Computed values

* monoclinic HfO2 (space group P21/c), Cu on Hf's site, charge -2, spin 1/2, about C1 symmetry, nucleus: Cu with 4 O at 1.91 to 2.11 Å, part of the defect and with the most spin: PBEsol on HSE06 geometries (remark: transition-metal guests' couplings missed their lab check; the orbital term is left out, and may be large) axial ⁶³Cu hyperfine coupling b (A∥ = a + 2b) -228 MHz
* polar orthorhombic (Pca21) ZrO2 with Gd on 12.5% of the cation sites and F on 6.25% of the anion sites, stress-free, one quasi-random Zr28Gd4O60F4 cell, single domain, axis 1 the long one and 3 along the polarization as counted from fluorite: DFT (LDA) (remark: not checked against measurements) elastic constant C44 79 GPa, elastic constant C55 82 GPa, elastic constant C66 112 GPa
* gas-phase dissociative ionization e⁻ + GeF4(NCMe) → GeF3(NCMe)⁺ + F + 2 e⁻, NCMe: acetonitrile: B2GP-PLYP-D3(BJ)//ωB97X-D3(BJ) (remark: not checked against measurements) thermochemical threshold energy at 0 K 11.96 eV
* unsupported 6-cation-layer ZrO2 (010) slab cleaved from the antipolar Pbca phase, top and bottom surfaces each with 2 O swapped for as many NH per 51 Å², Miller indices of the 10.1 × 5.3 × 5.1 Å cell: r2SCAN+rVV10 (remark: not checked against measurements) mean bond length in cation layer 1 (counted from the surface, mean of both faces) 2.091 Å, mean bond length in cation layer 2 (counted from the surface, mean of both faces) 2.145 Å, mean bond length in cation layer 3 (counted from the surface, mean of both faces) 2.150 Å
* amorphous Al2O3 with 7.2 OH per nm², reaction [C2H3O2]* + Ru(tmm)(CO)3 → [C2H3O2]Ru(tmm)(CO)2* + CO (Ru(tmm)(CO)3 = tricarbonyl(trimethylenemethane)ruthenium) at a full inhibitor layer of acetic acid (bound by AcOH + OH* → C2H3O2* + H2O; 5.4 per nm²), less one molecule per cell,, 1.11 nm² cell: rev-vdW-DF2//r2SCAN+rVV10 (remark: not checked against measurements; one patch of a glass that a learned potential made; the reference layer relaxed to a lower form; the slab has a lower form) reaction energy (from the separated reactants to the adsorbed products) 0.74 eV, reaction energy (from the separated reactants to the separated products) 0.97 eV
* AlH2(CH2CHCH2)(ads) → AlH(CH2CHCH2)(ads) + H(ads) on NiAl(110) with mixed Al/Ni termination: rev-vdW-DF2 (remark: this method puts whole depositions too far uphill) reaction energy (each species adsorbed separately) -0.15 eV
* Si–F bond cleavage in SiH3-F via acid hydrolysis with H3O⁺ in water, 3 added explicit waters, c(etchant) = 1 mol/L, along the associative path: r2SCAN-D4/SMD//B3LYP-D4 (remark: this method missed its lab check; probably too high, as the hydronium must stay beside the bond) Gibbs energy barrier at 25 °C (largest rise from the reactants or any minimum reached first) 69.7 kJ/mol, log10 of the Eyring rate per bond in s⁻¹ (25 °C, 1 mol/L of etchant) 0.6
* gaseous Htriaz, name: 1,3-diisopropyltriazene: ωB97M-V//ωB97X-D3(BJ) (remark: not checked against measurements; the ion is at best metastable) adiabatic ionization energy (the cation is rearranged) 7.41 eV
* wurtzite GaN with Mg on 6.25% of the cation sites and W on 2.08% of the cation sites, stress-free, one quasi-random Ga44Mg3WN48 cell: hybrid DFT (HSE06) (remark: not checked against measurements) longitudinal sound speed along c at open circuit 7.83 km/s
* CH3CH(ads) → CH2CH(ads) + H(ads) on the W(110) surface: rev-vdW-DF2 (remark: not checked against measurements) reaction energy (each species adsorbed separately) -0.81 eV
* TiN(100) (clean surface), reaction SiH2I2 → SiH2I* + I*, surface cell area 1.16 nm², p = 10 Pa: transition-state theory on rev-vdW-DF2//r2SCAN+rVV10 (remark: this method missed its lab check on sticking probabilities; no saddle was found; the product can fall back, so it assumes a further step that takes 1 s) log10 of the net rate per site in s⁻¹, ignoring competing reactions (150 °C) -1.4, log10 of the net rate per site in s⁻¹, ignoring competing reactions (250 °C) -1.2, log10 of the net rate per site in s⁻¹, ignoring competing reactions (350 °C) -1.1, log10 of the net rate per site in s⁻¹, ignoring competing reactions (450 °C) -1.0
* H interstitial near the amorphous Al2O3/amorphous InGaZn4O7 interface, z = 1.5 Å into a-Al2O3 (z = 0 at interface 2), nearest bonded atoms 1 O at q = +1 and 2 In at q = -1: hybrid DFT (HSE06) (remark: one site in one model; one charge is only metastable; its depth differs with its charge; this method missed its lab check) transition level above valence band of amorphous InGaZn4O7 (+1/-1) 3.33 eV, transition level below conduction band of amorphous InGaZn4O7 (+1/-1) -0.86 eV, transition level above valence band of amorphous Al2O3 (+1/-1) 3.35 eV, transition level below conduction band of amorphous Al2O3 (+1/-1) 2.09 eV
* gas-phase dissociation InMe(SiH3) → InMe + SiH3: PBE0-D3(BJ)//ωB97X-D3(BJ) (remark: not checked against measurements) bond dissociation energy at 0 K 1.15 eV
* bare wurtzite ZnO(10-10), ordered monolayer of the thiol C8H18S (R-SH → RS* + H*, R = octyl, H* on a surface anion), 2.98 molecules per nm², 1 per cell: optB88-vdW on rev-vdW-DF2 geometries (remark: this kind of calculation missed its lab check; such changes were mostly too negative) change in work function on coating (the step in the vacuum level, with no band bending) -1.21 eV
* Ge(100)(2×1) with two H atoms per dimer (one on each Ge), etch step (*Ge)2(*GeH)GeF + HCl(g) → (*Ge)2GeClF + *GeH2 (HCl breaking the Ge-Ge dimer bond), simulation cell of 1.28 nm²: r2SCAN+rVV10 zero-point correction to the activation barrier (from the adsorbed state) -0.09 eV, zero-point correction to the transition-state energy (relative to the separated reactants) -0.04 eV, zero-point correction to the adsorption energy before reaction 0.05 eV, zero-point correction to the reaction energy (from the separated reactants to the product) 0.05 eV
* amorphous SiN:H network in which H makes up 20% of the atoms (Si44N62H26 cell), reaction Si-N + CH3OH → Si-OCH3 + H-N of one molecule with one Si-N bond, one typical site with d(Si–N) = 1.76 Å, CN(attacked Si) = 4 N, CN(leaving N) = 1 H + 2 Si, angles at N = 103° and 121° to this bond: transition-state theory on r2SCAN+rVV10 (remark: not checked against measurements; the glass is a bond-switching model; other bonds change too; may be several orders of magnitude too high; the attacked bond doesn't fully break; no tunnelling or back reaction) log10 of the rate per bond in s⁻¹ (in equilibrium with the gas at 1 bar, 25 °C) -40.8